At the DFT (r2SCAN) level, a neutral Cu vacancy in Cu3Ir3S8 in R-3m (Cu-rich) shows an energy of formation of 1.48 eV.
According to DFT (r2SCAN), a neutral Zn vacancy in CdZn2Te3 in Cc (Zn-rich) has an energy of formation of 2.59 eV.
According to DFT (r2SCAN), V_{O}^{×} in Ba3Ti3O12B2 in #189 (O-rich) has an energy of formation of 4.37 eV.
According to r2SCAN+rVV10, V_{O}^{×} in beta-AlAgO2 (O-rich) has an energy of formation of 4.61 eV.